Compound, Space group, System, Theory, Result
CoNi4Si10, R-3m, -3% uniaxial strain along [0001], DFT-r2SCAN, DOS near EF (about ±0.4 eV) 0.213 states/eV per atom
C5Si7, P3m1, +5.4% shear strain between [1-100] and [0001], GFN1-xTB (tight binding), DOS near EF (about ±0.4 eV) 0.149 states/eV per atom; energy difference ΔE with respect to the unstrained lattice 8.790 meV per atom; shear stress component 4.140 GPa
Mo3Nb3Al2C4, P-3m1, -1% uniaxial strain along [11-20], DFT-PBE, DOS near EF (about ±0.4 eV) 0.493 states/eV per atom; energy difference ΔE with respect to the unstrained lattice 1.394 meV per atom; applied uniaxial stress (σ > 0 for tension) -3.368 GPa
FeGeSi, Cmmm, -, DFT-PBEsol, DOS near EF (about ±0.4 eV) 0.517 states/eV per atom; spin polarisation of the electronic states near the Fermi level -29.81 %; maximum local spin moment 1.054 Bohr magnetons